{"compound": "ordered In0.6Al0.4P", "space_group": "#119", "method": "LDA", "hole effective mass (harmonic mean over directions) [m_0]": 0.231}
{"compound": "ordered Mg0.4Cd0.4Zn0.2Te", "space_group": "#160", "method": "r²SCAN", "hole effective mass (harmonic mean over directions) [m_0]": 0.321}
{"compound": "magnesium selenate", "space_group": "#31", "method": "GGA-PBEsol", "hole effective mass (harmonic mean over directions) [m_0]": 2.415, "VRH shear modulus G [GPa]": 39.73, "VRH-averaged elastic modulus E [GPa]": 100.0, "Voigt-Reuss-Hill Poisson ratio ν_VRH": 0.259, "speed of sound (longitudinal, polycrystalline) [km/s]": 5.589}
{"compound": "HfSiGe2O8", "space_group": "P2/m", "method": "r²SCAN", "hole effective mass (harmonic mean over directions) [m_0]": 1.688}
{"compound": "ZrSn2F8", "space_group": "#12", "method": "LDA", "hole effective mass (harmonic mean over directions) [m_0]": 1.024}
{"compound": "Ga6P3As2Sb", "space_group": "#25", "method": "EV93", "hole effective mass (harmonic mean over directions) [m_0]": 0.197}
{"compound": "MgGa2Te3Se", "space_group": "P1", "method": "MS1", "hole effective mass (harmonic mean over directions) [m_0]": 0.401, "enthalpy of mixing ΔH_mix from the I-4 end members MgGa2Te4 and MgGa2Se4 [meV atom⁻¹]": 8.543}
{"compound": "Ta2SrS5O", "space_group": "#8", "method": "r²SCAN", "remark": "doubtful", "hole effective mass (harmonic mean over directions) [m_0]": 0.780}
{"compound": "Mg2Cd2SeS3", "space_group": "Imm2", "method": "r²SCAN", "hole effective mass (harmonic mean over directions) [m_0]": 0.466, "highest Γ-point phonon frequency of the simulation cell [cm-1]": 280.2, "enthalpy of mixing ΔH_mix from the I41/amd end members MgCdS2 and MgCdSe2 [meV atom⁻¹]": 10.33}
{"compound": "ordered Ba0.5Sr0.5Cl2", "space_group": "#166", "method": "HSE12", "hole effective mass (harmonic mean over directions) [m_0]": 1.202, "VRH shear modulus G [GPa]": 13.13, "VRH-averaged elastic modulus E [GPa]": 34.84, "single-crystal elastic constant C11 [GPa]": 49.22, "single-crystal elastic constant C12 [GPa]": 24.18, "single-crystal elastic constant C13 [GPa]": 26.82}
{"compound": "K5LiO2Po", "space_group": "P4/mmm", "method": "r²SCAN", "hole effective mass (harmonic mean over directions) [m_0]": 2.267}
{"compound": "GaVO4", "space_group": "F-43m", "method": "GGA-PBEsol", "remark": "doubtful", "hole effective mass (harmonic mean over directions) [m_0]": 2.926}
{"compound": "PdBaO3", "space_group": "#186", "method": "MS1", "remark": "doubtful", "hole effective mass (harmonic mean over directions) [m_0]": 3.332}
{"compound": "KNaCdS2", "space_group": "I-4m2", "method": "SCAN+rVV10", "hole effective mass (harmonic mean over directions) [m_0]": 0.765}
{"compound": "Cd5ZnMgO7", "space_group": "#8", "method": "r²SCAN", "hole effective mass (harmonic mean over directions) [m_0]": 0.374, "highest Γ-point phonon frequency of the simulation cell [cm-1]": 559.3, "enthalpy of mixing ΔH_mix from the Imm2 end members MgZn6O7 and MgCd6O7 [meV atom⁻¹]": 4.417}
{"compound": "Cu2BeBr2Cl2", "space_group": "#42", "method": "LDA", "hole effective mass (harmonic mean over directions) [m_0]": 1.300}
{"compound": "MgBa3C4N8", "space_group": "#166", "method": "GGA-PBEsol", "hole effective mass (harmonic mean over directions) [m_0]": 1.068, "VRH shear modulus G [GPa]": 8.04, "VRH-averaged elastic modulus E [GPa]": 23.06, "single-crystal elastic constant C11 [GPa]": 83.92, "single-crystal elastic constant C12 [GPa]": 39.95, "single-crystal elastic constant C13 [GPa]": 43.79}
{"compound": "ordered MoTe0.5Se1.5", "space_group": "#12", "method": "rVV10", "hole effective mass (harmonic mean over directions) [m_0]": 1.210, "VRH shear modulus G [GPa]": 28.68, "VRH-averaged elastic modulus E [GPa]": 71.13, "highest Γ-point phonon frequency of the simulation cell [cm-1]": 315.9, "Voigt-Reuss-Hill Poisson ratio ν_VRH": 0.240}
{"compound": "ScZnRbBr6", "space_group": "#149", "method": "r²SCAN+D3(BJ)+SOC", "hole effective mass (harmonic mean over directions) [m_0]": 1.317}
{"compound": "ScAcSeO6", "space_group": "#149", "method": "r²SCAN+D3(BJ)", "hole effective mass (harmonic mean over directions) [m_0]": 1.383}
{"compound": "ZrCs2Br5I", "space_group": "#107", "method": "GGA-PBEsol", "hole effective mass (harmonic mean over directions) [m_0]": 0.829, "VRH shear modulus G [GPa]": 5.92, "VRH-averaged elastic modulus E [GPa]": 15.00, "single-crystal elastic constant C11 [GPa]": 19.38, "single-crystal elastic constant C12 [GPa]": 4.91}
{"compound": "Be2CdHgTe4", "space_group": "I-4", "method": "GGA-PBEsol", "hole effective mass (harmonic mean over directions) [m_0]": 0.291, "VRH shear modulus G [GPa]": 24.20, "VRH-averaged elastic modulus E [GPa]": 62.54, "single-crystal elastic constant C11 [GPa]": 74.18, "single-crystal elastic constant C12 [GPa]": 40.50}
{"compound": "AgRbBr2", "space_group": "#129", "method": "GGA-PBEsol", "remark": "doubtful", "hole effective mass (harmonic mean over directions) [m_0]": 0.965}
{"compound": "SrBO3", "space_group": "#1", "method": "r²SCAN", "remark": "doubtful", "hole effective mass (harmonic mean over directions) [m_0]": 3.185}